Computed values

## low quartz (silicon dioxide), carbon-tin pair (C<sub>O</sub>–Sn<sub>Si</sub>), charge +1, spin 1/2, about C1 symmetry, nucleus: C with 2 O at 1.36 to 1.42 Å and 1 Si at 1.97 Å, part of the defect and with the most spin
DFT-HSE06 results
remark: this charge is never the stable one
¹³C Fermi contact term a: 196 MHz
b(¹³C) (where A∥ = a + 2b): 77.4 MHz
Voronoi atomic spin population ρ: 0.721 electrons
integrated s spin density inside the atomic PAW sphere: 0.040 electrons
PAW-sphere p spin population of the atom: 0.393 electrons

## substitutional fluorine impurity (F_O) in low-density (4.75 g cm⁻³) amorphous InGaZnO<sub>4</sub>, q = +1, Ga–F–In bridging fluoride, 1.90 Å to Ga and 2.15 Å to In
DFT-r2SCAN results
remark: a learned potential made the glass
highest local vibrational mode frequency of the defect (harmonic, frozen host): 446 1/cm
net Bader charge of that fluorine atom: -0.78 e

## bare Ru(0001), reaction Hf(NMe2)4 → C8H23HfN4* + H* (by C-H scission; Hf(NMe2)4 = tetrakis(dimethylamido)hafnium) at a full inhibitor layer of hexamethyldisilazane (bound by SiMe3(NHSiMe3) → Si2C6H18N* + ½ H2; 1.9 per nm²), less one molecule per cell,, 1.57 nm² cell
r2SCAN+rVV10 results
remark: other bonds change too
Bader charge on the reacting Ru atom in the transition state: 0.07 e
Bader charge on the reacting C atom in the transition state: 0.14 e
Bader charge on the reacting H atom in the transition state: -0.02 e

## fluorine-terminated m-HfO<sub>2</sub>(-111) with a F surface density of 18.3 nm⁻², reaction Hf(CH3COO)2* + 2 F* → Hf vacancy + HfF2(CH3COO)2(g) at a top Hf atom (originally bonded to already come out onto the surface, 6.3 Å from its site, and has 6 F), surface: rebuilt, cell area: 1.31 nm²
RPBE//r2SCAN+rVV10 results
remark: not checked against measurements; crowded by its periodic images; the surface has many rebuilt forms, and lower ones may exist; the surface is metastable, as it has a lower form
etch product desorption energy: 0.22 eV